{"compound": "LiMgCl2Br", "space_group": "P2_1/m, No. 11", "system": "(010) surface plane, film 5.6 angstroms in thickness", "method": "PBEsol", "electron affinity [eV]": 2.56}
{"compound": "CaSn2Te3", "space_group": "Immm, No. 71", "system": "(001) surface plane, film 13.4 angstroms in thickness", "method": "LDA", "electron affinity [eV]": 4.72}